First-principles data

elementary reaction chain-C6* → CCCC* + C2* on IrAl(110) (Al/Ir termination), chain-C6: a chain of bare carbon atoms
functional: rev-vdW-DF2
remark: this method missed its lab check
activation barrier relative to the adsorbed reactant: 1.26 eV